Simulation summary

1. transition structure for gas-phase silyl-group transfer between SiCl₄ and Si₂H₆ to form SiH₃SiCl₃ and SiH₃Cl, on the singlet surface: ωB97X-D3(BJ) Si-Cl distance (forming bond) 2.46 Å, Si-Cl Mayer bond order (forming bond) 0.48